{"compound": "dissociative (e,2e) ionization of gas-phase Mo(CO)4(PH3) to CO⁺ and neutral Mo(CO)3(PH3)", "method": "r²SCAN-D4//ωB97X-D3(BJ)", "remark": "not checked against measurements", "thermochemical threshold Eth(0 K) [eV]": 15.62}
{"compound": "gas-phase ion-pair process e⁻ + Co(CO)(NO)(OH2) → Co(CO)(OH2)⁺ + NO⁻ + e⁻", "method": "PBE0-D3(BJ)//ωB97X-D3(BJ)", "remark": "not checked against measurements", "thermochemical threshold Eth(0 K) [eV]": 7.62}
{"compound": "ion-pair production in the gas phase (e + CCl2 → CCl⁺ + Cl⁻ + e)", "method": "r²SCAN-D4//ωB97X-D3(BJ)", "remark": "not checked against measurements", "thermochemical threshold Eth(0 K) [eV]": 8.88}
{"compound": "ion-pair production in the gas phase (e + C5F10O → (CF3)2CFC(O)CF2⁺ + F⁻ + e)", "system": "parent molecule: perfluoro(3-methyl-2-butanone)", "method": "r²SCAN-D4//ωB97X-D3(BJ)", "remark": "not checked against measurements", "thermochemical threshold Eth(0 K) [eV]": 10.69}
{"compound": "gas-phase dissociative electron attachment e⁻ + Nb(NMe2) → Nb⁻ + NMe2", "method": "ωB97M-V//ωB97X-D3(BJ)", "remark": "not checked against measurements; an atom's spin-orbit lowering may be too small", "thermochemical threshold Eth(0 K) [eV]": 2.65}
{"compound": "gas-phase ion-pair formation e⁻ + AlMe2I → AlMeI⁺ + CH3⁻ + e⁻", "method": "ωB97M-V//ωB97X-D3(BJ)", "remark": "not checked against measurements", "thermochemical threshold Eth(0 K) [eV]": 10.13}
{"compound": "gas-phase dissociative electron attachment e⁻ + PH2(NHtBu) → PH2⁻ + NHtBu", "method": "PBE0-D3(BJ)//ωB97X-D3(BJ)", "remark": "not checked against measurements", "thermochemical threshold Eth(0 K) [eV]": 1.81}
{"compound": "gas-phase DI channel e⁻ + SiF(OH)2 → 2e⁻ + Si(OH)2⁺ + F", "method": "r²SCAN-D4//ωB97X-D3(BJ)", "remark": "not checked against measurements", "thermochemical threshold Eth(0 K) [eV]": 13.61}
{"compound": "gas-phase dissociative electron attachment e⁻ + SnCl4(NHMe2) → SnCl3(NHMe2)⁻ + Cl", "method": "ωB97M-V//ωB97X-D3(BJ)", "remark": "not checked against measurements", "thermochemical threshold Eth(0 K) [eV]": -0.01}
{"compound": "dissociative (e,2e) reaction of gas-phase SeF4 leading to neutral SeF3 and the F⁺ ion", "method": "PBE0-D3(BJ)//ωB97X-D3(BJ)", "remark": "not checked against measurements", "thermochemical threshold Eth(0 K) [eV]": 21.18}
{"compound": "gas-phase DI channel e⁻ + SeHCl → 2e⁻ + SeH⁺ + Cl", "method": "ωB97M-V//ωB97X-D3(BJ)", "remark": "not checked against measurements", "thermochemical threshold Eth(0 K) [eV]": 12.27}
{"compound": "the gas-phase dissociative ionization e⁻ + ZnH(CF3) → Zn(CF3)⁺ + H + 2 e⁻", "method": "ωB97M-V//ωB97X-D3(BJ)", "remark": "not checked against measurements", "thermochemical threshold Eth(0 K) [eV]": 11.58}